Formula; Case; Method; Remark; Result
ZrO2:Sr (Pca2₁, 3.12% cation-site substitution, 1.56% of O sites vacant for charge balance); (001) epitaxial film, +3% biaxial strain, alloy modeled by one Zr31SrO63 SQS, polarization reversal of 32 formula units along the lowest path found without constraints; r2SCAN+rVV10; -; "transition-state cell volume normalized per cation site 35.78 Å3; calculated energy gap (at the transition state) 3.9 eV"
Sr-doped m-ZrO2 (P21/c), 6.25 cat% Sr, with 3.12% compensating O vacancies; ε_xx = ε_yy = +2% referred to the polar phase's (001) plane, this phase's own lowest-energy orientation, one SQS realization, Zr30Sr2O62; r2SCAN+rVV10; the monoclinic phase is strongly distorted; "crystal volume per cation-sublattice site 35.69 Å3; mean of the two in-plane normal stresses (positive in tension) 0.2 GPa"
polar orthorhombic (Pca21) ZrO2 with Se on 6.25% of the anion sites; σ = 0, Zr32O60Se4 supercell; r2SCAN+rVV10; -; "crystal volume per cation-sublattice site 35.55 Å3; mean polar displacement of the anions from their fluorite sites 0.344 Å"
orthorhombic Pca2_1 Hf0.5Zr0.5O2 with Al and Y on 6.25% and 6.25% of the cation sites and compensating V_O on 3.12% of the O sites; fully relaxed, one Hf14Zr14Al2Y2O62 SQS, lowest unconstrained polarization switching pathway found for 32 f.u.; r2SCAN+rVV10; -; "transition-state cell volume normalized per cation site 33.19 Å3; calculated energy gap (at the transition state) 4.3 eV"
antipolar orthorhombic (Pbca) HfO2 with Ca on 3.12% of the cation sites and compensating vacancies on 1.56% of the O sites; clamped to the polar phase's (111) plane at 0% biaxial strain, in its own lowest orientation, one quasi-random Hf31CaO63 cell; r2SCAN+rVV10; -; "crystal volume per cation-sublattice site 33.20 Å3; mean of the two in-plane normal stresses (positive in tension) 1.2 GPa"
Ti-doped tetragonal Hf0.5Zr0.5O2 (P42/nmc) with 6.25% of the cation sites substituted; ε_xx = ε_yy = 0% referred to the polar phase's (001) plane, this phase's own lowest-energy orientation, one SQS realization, Hf15Zr15Ti2O64; r2SCAN+rVV10; the tetragonal cell is distorted, and is tetragonal only on average; "crystal volume per cation-sublattice site 33.30 Å3; mean of the two in-plane normal stresses (positive in tension) -0.9 GPa"
antipolar orthorhombic (Pbca) Hf0.5Zr0.5O2 with Al on 12.5% of the cation sites, Ce on 6.25% of the cation sites and compensating vacancies on 3.12% of the O sites; stress-free, one quasi-random Hf13Zr13Al4Ce2O62 cell; r2SCAN+rVV10; -; crystal volume per cation-sublattice site 32.94 Å3
ZrO2:Ca (Pca2₁, 3.12% cation-site substitution, 1.56% of O sites vacant for charge balance); +3% biaxially strained (111) film, disorder represented by a single Zr31CaO63 SQS, concerted polarization flip, polar and spacer layers exchanging roles; r2SCAN+rVV10; -; "transition-state cell volume normalized per cation site 34.95 Å3; calculated energy gap (at the transition state) 4.2 eV"
HfO2:Ba (Pca2₁, 3.12% cation-site substitution, 1.56% of O sites vacant for charge balance); uniform switching through the tetragonal structure, (001) film, ε_biax = -2%, one quasirandom Hf31BaO63 cell; r2SCAN+rVV10; the tetragonal structure is distorted; "transition-state cell volume normalized per cation site 32.61 Å3; calculated energy gap (at the transition state) 4.8 eV"
ZrO2:Ca (Pca2₁, 9.38% cation-site substitution, 4.69% of O sites vacant for charge balance); fully relaxed, single Zr29Ca3O61 SQS; r2SCAN+rVV10; the polar phase is strongly distorted; "crystal volume per cation-sublattice site 34.26 Å3; mean polar displacement of the anions from their fluorite sites 0.205 Å"
wurtzite AlN with In on 33.3% of the cation sites; stress-free, one quasi-random Al32In16N48 cell; r2SCAN+rVV10; -; "crystal volume per cation-sublattice site 23.78 Å3; c/a lattice parameter ratio 1.612; mean wurtzite u value 0.3798"
Hf0.5Zr0.5O2:Al (Pca2₁, 6.25% cation-site substitution, 1.56% of O sites vacant for charge balance); (001) epitaxial film, 0% biaxial strain, alloy modeled by one Hf15Zr15Al2O63 SQS, polarization reversal of 32 formula units along the lowest path found without constraints; r2SCAN+rVV10; the saddle is unconfirmed; "transition-state cell volume normalized per cation site 33.28 Å3; calculated energy gap (at the transition state) 4.1 eV"
ZrO2:Yb (Pca2₁, 18.8% cation-site substitution, 4.69% of O sites vacant for charge balance); fully relaxed, single Zr26Yb6O61 SQS; r2SCAN+rVV10; the polar phase is strongly distorted; "crystal volume per cation-sublattice site 34.40 Å3; mean polar displacement of the anions from their fluorite sites 0.170 Å"
noncentrosymmetric orthorhombic Pca2₁ polymorph of HfO2; (111) film, biaxial strain ε = -3%, lowest-lying unconstrained +P to −P path found, 32 f.u.; r2SCAN+rVV10; -; "transition-state cell volume normalized per cation site 31.98 Å3; calculated energy gap (at the transition state) 5.0 eV"
ZrO2:Gd (Pca2₁, 6.25% cation-site substitution, 1.56% of O sites vacant for charge balance); (001) layer biaxially strained by +1%, one Zr30Gd2O63 quasirandom cell, no configurational averaging; r2SCAN+rVV10; -; "crystal volume per cation-sublattice site 34.87 Å3; mean polar displacement of the anions from their fluorite sites 0.254 Å; mean of the two in-plane normal stresses (positive in tension) 4.1 GPa"
Ge-doped tetragonal ZrO2 (P42/nmc) with 6.25% of the cation sites substituted; ε_xx = ε_yy = +3% referred to the polar phase's (111) plane, this phase's own lowest-energy orientation, one SQS realization, Zr30Ge2O64; r2SCAN+rVV10; the tetragonal cell is distorted, and is tetragonal only on average; "crystal volume per cation-sublattice site 34.51 Å3; mean of the two in-plane normal stresses (positive in tension) 5.1 GPa"
wurtzite AlN alloyed with Gd at 8.33% of the cation sites; film orientation (0001), biaxial strain -1%, one Al44Gd4N48 SQS, switching path: uniform, via layered hexagonal; r2SCAN+rVV10; 4f levels left out; "transition-state cell volume normalized per cation site 19.74 Å3; transition-state c/a ratio 1.477; calculated energy gap (at the transition state) 3.0 eV"
polar Pca2₁ HfO2 with cation-site Ta and anion-site N fractions of 6.25% and 3.12% respectively; σ = 0, Hf30Ta2O62N2 SQS (one configuration), homogeneous P reversal through P4_2/nmc; r2SCAN+rVV10; the tetragonal structure is distorted; "transition-state cell volume normalized per cation site 33.30 Å3; calculated energy gap (at the transition state) 4.3 eV"
ZB AlN containing 16.7% calcium and 16.7% hafnium (cation basis); fully relaxed, single Al32Ca8Hf8N48 SQS; r2SCAN+rVV10; -; crystal volume per cation-sublattice site 24.27 Å3
polar orthorhombic (Pca21) Hf0.5Zr0.5O2 with Al on 6.25% of the cation sites, Ga on 6.25% of the cation sites and compensating vacancies on 3.12% of the O sites; stress-free, one quasi-random Hf14Zr14Al2Ga2O62 cell, lowest unconstrained path found for polarization reversal in 32 formula units; r2SCAN+rVV10; the polar phase is strongly distorted; "transition-state cell volume normalized per cation site 32.73 Å3; calculated energy gap (at the transition state) 4.0 eV"
wurtzite GaN alloyed with Sc at 33.3% of the cation sites; film orientation (0001), biaxial strain -2%, one Ga32Sc16N48 SQS, switching path: uniform, via layered hexagonal; r2SCAN+rVV10; -; "transition-state cell volume normalized per cation site 22.88 Å3; transition-state c/a ratio 1.564; calculated energy gap (at the transition state) 2.7 eV"
Hf0.5Zr0.5O2:Sc (Pca2₁, 6.25% cation-site substitution, 1.56% of O sites vacant for charge balance); ε_xx = ε_yy = +1% referred to the polar phase's (001) plane, this phase's own lowest-energy orientation, one SQS realization, Hf15Zr15Sc2O63; r2SCAN+rVV10; -; "crystal volume per cation-sublattice site 33.78 Å3; mean of the two in-plane normal stresses (positive in tension) 2.5 GPa"
Hf0.5Zr0.5O2:Mn (Pca2₁, 9.38% cation-site substitution, 4.69% of O sites vacant for charge balance); fully relaxed, single Zr15Hf14Mn3O61 SQS; r2SCAN+rVV10; -; "crystal volume per cation-sublattice site 33.40 Å3; mean polar displacement of the anions from their fluorite sites 0.238 Å; net spin magnetic moment of the simulation cell, parallel initial spins 15 μB"
wurtzite GaN alloyed with In at 33.3% of the cation sites; film orientation (0001), biaxial strain -1%, one Ga32In16N48 SQS, switching path: uniform, via layered hexagonal; r2SCAN+rVV10; -; "transition-state cell volume normalized per cation site 25.05 Å3; transition-state c/a ratio 1.666; calculated energy gap (at the transition state) 1.6 eV"
NaCl-type ZnO with In on 4.17% of cation sites, compensated by 2.08% cation-site vacancies; fully relaxed, single Zn45In2O48 SQS; r2SCAN+rVV10; -; crystal volume per cation-sublattice site 19.44 Å3
Al-doped layered hexagonal Ga0.75Sc0.25N (25% of cation sites, layers held flat); fully relaxed, single Ga24Sc12Al12N48 SQS; r2SCAN+rVV10; -; "crystal volume per cation-sublattice site 22.41 Å3; c/a lattice parameter ratio 1.306"
calcium- and niobium-codoped wurtzite GaN, with 4.17% and 2.08% of cation sites occupied, respectively; fully relaxed, single Ga45Ca2NbN48 SQS; r2SCAN+rVV10; -; "crystal volume per cation-sublattice site 23.18 Å3; c/a lattice parameter ratio 1.622; mean wurtzite u value 0.3777"
6.25 cat% Al-doped t-HfO2 (P42/nmc) with charge-compensating vacancies on 1.56% of the oxygen sites and dopants filling, one after another, neighboring cation layers normal to the polar-phase b axis; σ = 0, Hf30Al2O63 supercell; r2SCAN+rVV10; -; crystal volume per cation-sublattice site 32.83 Å3
polar Pca2₁ ZrO2 with cation-site fractions of 6.25% Gd and 6.25% Nb; fully relaxed at zero stress, one Zr28Gd2Nb2O64 special quasirandom structure, uniform switching path that exchanges the polar and spacer layers; r2SCAN+rVV10; 4f levels left out; "transition-state cell volume normalized per cation site 34.31 Å3; calculated energy gap (at the transition state) 3.6 eV"
zinc- and niobium-codoped wurtzite GaN, with 8.33% and 4.17% of cation sites occupied, respectively; fully relaxed, one Ga42Zn4Nb2N48 SQS, lowest unconstrained polarization switching pathway found for 48 f.u.; r2SCAN+rVV10; -; "transition-state cell volume normalized per cation site 23.50 Å3; transition-state c/a ratio 1.640; calculated energy gap (at the transition state) 2.1 eV"
polar orthorhombic (Pca21) ZrO2 with Sc on 6.25% of the cation sites and compensating vacancies on 1.56% of the O sites; (111) film at +2% biaxial strain, one quasi-random Zr30Sc2O63 cell, uniform polarization reversal through the tetragonal structure; r2SCAN+rVV10; -; "transition-state cell volume normalized per cation site 34.45 Å3; calculated energy gap (at the transition state) 4.2 eV"
Ba-doped tetragonal (P42/nmc) ZrO2 with Ba on 6.25% of cation sites and compensating vacancies on 3.12% of O sites; ε_xx = ε_yy = -2% referred to the polar phase's (111) plane, this phase's own lowest-energy orientation, one SQS realization, Zr30Ba2O62; r2SCAN+rVV10; the tetragonal cell is distorted, and is tetragonal only on average; "crystal volume per cation-sublattice site 34.07 Å3; mean of the two in-plane normal stresses (positive in tension) -4.4 GPa"